Computed values

compound	space group	case	method	remark	result
second transition state for cleavage of the Mo–O bond in the MoO3 cluster model MoO2(OH)-OMoO2OH by HF2⁻ in water	-	1 further explicit water, etchant at 1 mol/L, a path on which the metal first binds the new group; at this point: Mo-F forms and H transfer	ωB97M-V/SMD//B3LYP-D4	-	Wiberg bond index of the Mo–O bond to the leaving group 0.67; IAO charge on the central Mo atom 1.93 e; IAO charge on the leaving O -0.81 e; forming-bond Mo–F Wiberg index 0.16
gaseous InMe(acac)	-	name: (acetylacetonato)(methyl)indium	binary-encounter-Bethe (BEB) theory on G0W0 levels//ωB97X-D3(BJ)	not checked against measurements	total electron impact ionisation cross-section at 8 eV 0.145 Å²; total electron impact ionisation cross-section at 10 eV 0.672 Å²; total electron impact ionisation cross-section at 12 eV 1.66 Å²; total electron impact ionisation cross-section at 15 eV 3.78 Å²; total electron impact ionisation cross-section at 20 eV 8.65 Å²; total electron impact ionisation cross-section at 30 eV 15.8 Å²
hydroxylated α-Al2O3 substrate, (0001) face, bridging OH site density 15.3 nm⁻²	-	reaction O-H* + VOCl3 → O-VOCl2* + HCl (first ligand exchange), 1.37 nm² cell	r²SCAN+rVV10	this method missed its lab check on barriers; a higher saddle may lie on the way; the saddle covers only a later part of the step; the saddle covers only part of the step	reverse activation barrier measured from the adsorbed final state 0.29 eV
bimolecular gas-phase exchange AlH2Cl + BH3 → AlH3 + BH2Cl	-	-	ωB97X-D3(BJ)	-	d(Al-Cl) for the reacting bond of reactant 1 2.10 Å; Mayer bond order (MBO) of the reactive Al–Cl bond in the first reactant 1.18; Hirshfeld charge q_Al in reactant 1 0.52 e; separation between the B and H atoms of the second reactant's reacting bond 1.20 Å; Mayer bond index for the B-H bond that reacts in the second reactant 0.98; q_Hirshfeld(B) in reactant 2 0.18 e
amorphous indium gallium zinc oxide with an atomic ratio of In:Ga:Zn = 2:3:1	-	O atom (bonded to 2 Ga and 1 Zn; 2.87 Å from the defect) at an O vacancy (charge 0; the missing O was bonded to 1 In and 2 Ga; nearest metals Ga at 1.5 Å, In at 1.9 Å, Ga at 2.4 Å, Ga at 3.3 Å and Ga at 3.7 Å)	r²SCAN	such values missed their lab check; a learned potential made the glass	electric quadrupole coupling constant C_Q of the O-17 nucleus 5.25 MHz; asymmetry parameter η of the electric field gradient tensor 0.38
gallium nitride (GaN)	-	N_i–Sn_Ga pair, charge 0, C1 but nearly Cs symmetry, local vibrational mode: the 3rd highest of 4, in a phonon gap	r²SCAN	its lab check passed, but had no case like this	ν_harm 510 cm⁻¹; harmonic frequency ω with nitrogen-15 substituted for the defect's nitrogen-14 atom 504 cm⁻¹; harmonic vibrational wavenumber after ¹⁴N → ¹⁵N isotopic substitution of one N atom 1.57 Å from the defect's N 504 cm⁻¹
indium arsenide (InAs)	F-43m, #216	in biaxial tension in (111), equal strains in the plane, free along its normal	r²SCAN	-	minimum phonon frequency over q-points commensurate with a small supercell at a biaxial strain of 16% (excluding acoustic modes at Γ, imaginary given as negative) 1.10 THz
gallium arsenide (GaAs)	-	Au_Ga defect, neutral, 2 unpaired electrons	HSE	rough, as its electronic state depends on the k-points	distance between Au and its nearest As neighbour 2.51 Å; spring constant for stretching between gold and the closest arsenic atom 5.3 eV/Å²; distance from Au to each of its 2nd to 4th closest As neighbours 2.51 Å; Au–As stretching force constant for the 2nd to 4th nearest As atoms 4.4 eV/Å²
a-In-Ga-O (cation ratio In:Ga = 1:2)	-	Ga atom (bonded to 5 O; 2.41 Å from the defect) at an O vacancy holding two H (charge 0; as two H on metals; the missing O was bonded to 2 Ga; nearest metals Ga at 1.7 Å, Ga at 1.9 Å, Ga at 2.6 Å, In at 3.4 Å and In at 3.5 Å)	r²SCAN	not checked against measurements; a learned potential made the glass; includes a lasting rearrangement of the glass; with the core hole its sign may differ	ΔEB(Ga 1s, initial state) with respect to the pristine-film Ga average -0.01 eV; initial-state contribution to the Ga 1s binding energy shift, referenced to the same atom with no defect present 0.08 eV
Mn substituting for Al at the Σ7 (321)[-111] symmetric tilt grain boundary in CsCl-type RuAl	-	one solute atom per 1.00 nm²	RPBE	not checked against measurements	Rice-Wang change in work of separation per solute atom, solute at its most stable site on either fracture surface (negative if embrittling) 0.20 eV
gaseous Hf(NHMe)4	-	name: tetrakis(methylamido)hafnium	G0W0@ωB97X-D3(BJ)//ωB97X-D3(BJ)	not checked against measurements	ionization energy of occupied level 13, counted from the highest, degenerate levels grouped 26.1 eV; ionization energy of occupied level 14, counted from the highest, degenerate levels grouped 39.3 eV
gaseous GaHCl2	-	name: dichlorohydridogallium	binary-encounter-Bethe (BEB) theory on G0W0 levels//ωB97X-D3(BJ)	not checked against measurements	total electron impact ionisation cross-section at 12 eV 0.0278 Å²; total electron impact ionisation cross-section at 15 eV 1.35 Å²; total electron impact ionisation cross-section at 20 eV 3.83 Å²; total electron impact ionisation cross-section at 30 eV 6.96 Å²; total electron impact ionisation cross-section at 50 eV 9.37 Å²; total electron impact ionisation cross-section at 70 eV 9.80 Å²
near-interfacial C_i defect in an a-Al2O3/a-InGa3Zn2O8 stack	-	0.8 Å into the amorphous InGa3Zn2O8 from interface 2, bonded to 1 Ga + 2 O at charge +2, bonded to 1 Ga + 1 In + 1 O at charge 0	HSE	one site in one model; one charge is only metastable; the glass itself may hold the carrier; includes a wider rearrangement of the stack; this method missed its lab check; includes rebonding	1D configuration coordinate offset ΔQ, charge states +2/0 23.2 amu^½ Å
SiH2I adsorbed on Si-terminated IrSi(011) (axes b < a < c) precovered with 4.4 PF3 per nm²	-	1.57 nm² cell	optB88-vdW//rev-vdW-DF2	the same calculation in rev-vdW-DF2 missed its lab check on clean surfaces; an adsorbed state may be short-lived	formation energy (gas-phase references: SiH4, HI, H2) -0.94 eV; E_ads − E_ads(clean surface), positive if weaker 1.52 eV
bimolecular gas-phase insertion step GeH2 + Ta(CH3)3Cl2 → Ta(GeH2Cl)(CH3)3Cl	-	-	CCSD(T)//ωB97X-D3(BJ)	the same calculation in ωB97M-V missed its lab check on transition metals' reaction enthalpies; the bond is only partly broken in the product	enthalpy change from reactants to products at 298 K -111.3 kJ/mol
O vacancy with 2 neighbouring La substituted for 2 Hf, in the near-interface region of the monoclinic HfO2(001)/amorphous SiO2 stack	-	0.2 Å into the monoclinic HfO2 from interface 1	r²SCAN	one site in one model; the defect moves or rebonds away from this site; not checked against measurements	passivation reaction energy (negative if exothermic) exchanging atoms with double hcp La and hcp Hf (Fermi level at mid-gap of monoclinic HfO2) 2.51 eV
substitution step from [Ge(OH)5]⁻ to [Ge(C6H5O3)(OH)4]⁻ in water (C6H6O3 consumed, H2O released)	-	ligand, in any protonation state: maltolate	ωB97M-V/C-PCM//B3LYP-D4 with no outer waters	not checked against measurements, and ωB97M-V/SMD's mean absolute error on binding constants is 9.3 log units	log10(Keq) at T = 25 °C 1.6
amorphous Sc2O3	-	one N2 molecule, at one cell's lowest site, centred 0.87 Å from the nearest atom of the undisturbed glass, closest contact N to Sc 2.30 Å	rev-vdW-DF2 on r²SCAN+rVV10 geometries	not checked against measurements; a learned potential made the glass; bonds of the glass change; for the intact gas, which may also react with the glass	solution energy (relative to the free gas, negative if bound) 1.95 eV
nitrogen on the oxygen site with added fluorine near the interface of a-Al2O3 on a-InGaZnO4	-	2.5 Å into the amorphous InGaZnO4 from interface 1	r²SCAN	one site in one model; one charge is only metastable; the glass itself may hold the carrier; includes a wider rearrangement of the stack; the same calculation in HSE06 missed its lab check	(+3/+2) charge transition level above the a-InGaZnO4 VBM 1.99 eV
PtAl2	Fm-3m	free-standing 0.94 nm diameter [100] nanowire, 24 atoms per repeat, as Al16Pt8	PBEsol on rescaled r²SCAN geometries	this method missed its lab check on elements' work functions	work function Φ 4.12 eV
a-In-Zn-O (cation ratio In:Zn = 5:1)	-	O atom (bonded to 4 In; 3.07 Å from the defect) at interstitial H (charge -1; as H on metal; nearest metals In at 1.9 Å, In at 2.0 Å, Zn at 2.7 Å, In at 3.2 Å and In at 3.4 Å)	r²SCAN	not checked against measurements; a learned potential made the glass; usually not the lowest form at this charge; without the cell's charged background, about 0.2 eV higher per unit of positive charge; with the core hole its sign may differ	ΔEB(O 1s, initial state) with respect to the pristine-film O average -0.09 eV; initial-state contribution to the O 1s binding energy shift, referenced to the same atom with no defect present -0.10 eV
adsorbed [Rh(acac)(CO)] on the (100) surface of rhodium	-	acac: acetylacetonate	rev-vdW-DF2	-	net charge of the adsorbed species by Bader analysis -0.75 e; ΔWF on adsorption, 1.82 nm² per adsorbate -0.34 eV; upper end of the adsorbate's harmonic vibrational spectrum 3059 cm⁻¹
CF2 on clean NiO(100)	-	coverage 0.73 per nm², intact	RPBE-D3//r²SCAN+rVV10	not checked against measurements; no Hubbard U	adsorption energy (negative if bound) -1.45 eV
Si-H bond scission in SiF3-H by HF2⁻ with NH4⁺ in water	-	3 further explicit waters, etchant at 1 mol/L, its parts already together, associative path	PBE0-D3(BJ)/SMD//B3LYP-D4	this method missed its lab check; the change with temperature is unreliable; rough, as its top isn't a saddle	log₁₀(k_TST/s⁻¹) per bond (80 °C, [preassociated etchant] = 1 M) 6.6
gas-phase reaction BF2CH3 + HF → BF3 + CH4	-	-	PW6B95-D3(BJ)//ωB97X-D3(BJ)	the same calculation in ωB97M-V missed its lab check on activation energies	enthalpy of activation at 298 K (singlet pathway, from separated reactants) 101.1 kJ/mol
Hf on Ni's site in amorphous Ni50Ta50	-	mean over sites	PBEsol on r²SCAN geometries	not checked against measurements; a learned potential made the glass; only 2 sites gave a value	substitutional formation energy referenced to bulk Hf and bulk Ni 1.10 eV
ordered In0.5Al0.5P	P-4m2, #115	Co_Al defect, with the pure elements as reservoirs	r²SCAN with HSE06 band edges	not checked against measurements	defect formation energy E^f for a mid-gap Fermi level 1.80 eV; thermodynamically stable charge state at EF = E_VBM + Eg/2 -1 e
gas-phase reaction SiH2FN(CH3)2 + HF → SiHF2N(CH3)2 + H2	-	-	transition-state theory with Eckart tunneling on ωB97M-V//ωB97X-D3(BJ)	this method missed its lab check on rates	high-pressure-limit log₁₀(reaction efficiency per collision) at 100 °C -17.8; high-pressure-limit log₁₀(reaction efficiency per collision) at 200 °C -15.0; high-pressure-limit log₁₀(reaction efficiency per collision) at 300 °C -13.1; high-pressure-limit log₁₀(reaction efficiency per collision) at 400 °C -11.7
F-terminated Si(100)-(2×1) (one F per dimer atom)	-	one impact of a neutral 25 eV Cl atom, incident along the normal, on a line that passes 1.31 Å from Si 2.5 Å below the top and 0.63 Å from Si 3.9 Å below the top, slab at 0 K, at the moment of the greatest force on the projectile	r²SCAN+rVV10 on r²SCAN geometries	not checked against measurements; one trajectory, not a mean	potential energy referenced to the undisturbed surface and a distant projectile 10.77 eV
polar orthorhombic (Pca21) ZrO2 with Ti on 12.5% of the cation sites	-	(001) film at 0% biaxial strain, one quasi-random Zr28Ti4O64 cell, uniform polarization reversal with oxygen crossing the cation planes, through Pbcm	GGA-PBEsol	the same calculation in r2SCAN+rVV10 missed its lab check; real films switch at far lower fields	ideal coercive field from the steepest point of the switching energy profile, forward 12.6 MV/cm; Ec,int from the path's maximum slope, backward direction 12.6 MV/cm
Ni(111) with one atom added on the surface	-	reaction Ni* + 2 HCl(g) + N2H4(g) → NiCl2(N2H4)(g) + H2(g) at the added Ni atom (originally bonded to 3 Ni), 1.30 nm² cell	r²SCAN+rVV10	not checked against measurements	overall reaction energy, normalised to the number of atoms removed -1.63 eV
amorphous HfO2 with 6.7 OH per nm², then modified (OH replaced by Br: 0.8 per nm²)	-	recoil ejection of HfBr from the surface, kick along the outward normal to the group HfBr as a whole, which has 6 Hf-O bonds to the surface and whose Hf lies 2.37 Å below the highest atom, 1.19 nm² cell at 0 K, one trajectory after a recoil of 15.79 eV	r²SCAN molecular dynamics	may be off, as the trajectory didn't conserve energy well; a learned potential made the glass	increase in potential energy at t = 16.3 fs 1.68 eV; increase in potential energy at t = 32.8 fs 3.31 eV; increase in potential energy at t = 50.8 fs 4.52 eV; increase in potential energy at t = 70.3 fs 6.02 eV; increase in potential energy at t = 91.3 fs 7.72 eV; increase in potential energy at t = 118.3 fs 7.98 eV